Computed values

Formula	System	Method	Remark	net number of Si atoms deposited per unit area per cycle at 300 °C [atoms/nm²]	net number of Ti atoms deposited per unit area per cycle at 300 °C [atoms/nm²]
Ti5Si3 film grown by thermal ALD from sequential Ti(CH3)Cl3 and SiH2Cl2 exposures, in that order, on Si/Ti-terminated Ti5Si3(0001)	doses: 10 Pa for 2 s then 100 Pa for 10 s, with 5 s purges	a mean-field microkinetic model on RPBE//rev-vdW-DF2 (worse than guessing on published processes)	this model missed its lab check; growth from the precursor alone may be false; the model has no sink for the precursor's carbon, so any that stays limits growth; some by-products' volatility is assumed; saturation is unsure, as dense layers rebuild the surface; etching; that may be false, as this functional puts deposition too far uphill; the amount may depend on the film's assumed reach; the precursor alone deposits more if its residues can form a compound; etching may be this functional's error	-5.6	-9.4